Simulation summary

When triclinic La$_{2}$YScO$_{6}$ [P1] is calculated with SG4, the energy of mixing ΔE$_{mix}$ (reference states: Y$_{3}$ScO$_{6}$ and La$_{3}$ScO$_{6}$, both in space group R$\bar{3}$) is 10.66 meV/atom.
When triclinic La$_{5}$YSc$_{2}$O$_{12}$ [P1] is calculated with DFT (LDA) (remark: doubtful: it includes the strain energy of another functional's geometry), the energy of mixing ΔE$_{mix}$ (reference states: Y$_{3}$ScO$_{6}$ and La$_{3}$ScO$_{6}$, both in space group R$\bar{3}$) is 7.466 meV/atom.